We ran r2SCAN, for the best-conducting or the mean polarisation on Ru₃Mo (P6₃/mmc) (remark: above a zero of ε1 at 1.58 eV that is too damped to count) and found that its ħω_p of the lowest plasmon (most conductive polarisation or polarisation average) is 10.97 eV.
We ran r2SCAN, for the best-conducting or the mean polarisation on rock-salt yttrium antimonide (Fm3̄m) (remark: above a zero of ε1 at 0.53 eV that is too damped to count) and found that its ħω_p of the lowest plasmon (most conductive polarisation or polarisation average) is 14.92 eV.
When LaTe₃ (lanthanum tritelluride) (Cmcm) is calculated with r2SCAN, for the best-conducting or the mean polarisation (remark: above a zero of ε1 at 2.58 eV that is too damped to count), the ħω_p of the lowest plasmon (most conductive polarisation or polarisation average) is 15.67 eV.
We ran r2SCAN, for the best-conducting or the mean polarisation on Ca4RhAu (C2/c) (remark: above a zero of ε1 at 4.04 eV that is too damped to count) and found that its ħω_p of the lowest plasmon (most conductive polarisation or polarisation average) is 9.53 eV.
We ran PBEsol, for the best-conducting or the mean polarisation on Sn₂Co₃ (Pnma) (wavelength: 555, thickness: 200) (remark: above a zero of ε1 at 2.15 eV that is too damped to count) and found that its ħω_p of the lowest plasmon (most conductive polarisation or polarisation average) is 15.47 eV.
When C15 V₂Ta is calculated with r2SCAN, for the best-conducting or the mean polarisation (remark: above a zero of ε1 at 0.62 eV that is too damped to count), the ħω_p of the lowest plasmon (most conductive polarisation or polarisation average) is 20.75 eV.
When AlFeCo₂ (Fm3̄m) is calculated with r2SCAN, for the best-conducting or the mean polarisation, the ħω_p of the lowest plasmon (most conductive polarisation or polarisation average) is 1.15 eV.
We ran r2SCAN, for the best-conducting or the mean polarisation on PbFe₃ (Pmmn) and found that its ħω_p of the lowest plasmon (most conductive polarisation or polarisation average) is 13.88 eV.
We ran r2SCAN, for the best-conducting or the mean polarisation on Rh₇Dy₃Si₄ (C2/m) (remark: above a zero of ε1 at 0.60 eV that is too damped to count) and found that its ħω_p of the lowest plasmon (most conductive polarisation or polarisation average) is 18.14 eV.
We ran r2SCAN, for the best-conducting or the mean polarisation on Ni₉SiSb₂ (R3̄m) (remark: above a zero of ε1 at 3.09 eV that is too damped to count) and found that its ħω_p of the lowest plasmon (most conductive polarisation or polarisation average) is 18.64 eV.
When Sc3Ti2N4 (P-3m1) is calculated with r2SCAN, for the best-conducting or the mean polarisation (remark: above a zero of ε1 at 0.54 eV that is too damped to count), the ħω_p of the lowest plasmon (most conductive polarisation or polarisation average) is 2.46 eV.
We ran r2SCAN, for the best-conducting or the mean polarisation on Ca2Ni2Cu (Immm) and found that its ħω_p of the lowest plasmon (most conductive polarisation or polarisation average) is 7.62 eV.
We ran r2SCAN, for the best-conducting or the mean polarisation on VMnS₃ (P2₁/m) (remark: above a zero of ε1 at 0.29 eV that is too damped to count) and found that its ħω_p of the lowest plasmon (most conductive polarisation or polarisation average) is 20.87 eV.
We ran r2SCAN+rVV10, for the best-conducting or the mean polarisation on TmCu2Ge2 (I4/mmm) (remark: above a zero of ε1 at 0.84 eV that is too damped to count) and found that its ħω_p of the lowest plasmon (most conductive polarisation or polarisation average) is 16.62 eV.
We ran r2SCAN, for the best-conducting or the mean polarisation on GaBaK (P3̄m1) (remark: above a zero of ε1 at 1.34 eV that is too damped to count) and found that its ħω_p of the lowest plasmon (most conductive polarisation or polarisation average) is 7.23 eV.
When InCu₄Zr (F4̄3m) is calculated with r2SCAN+rVV10, for the best-conducting or the mean polarisation (remark: above a zero of ε1 at 0.62 eV that is too damped to count), the ħω_p of the lowest plasmon (most conductive polarisation or polarisation average) is 13.89 eV.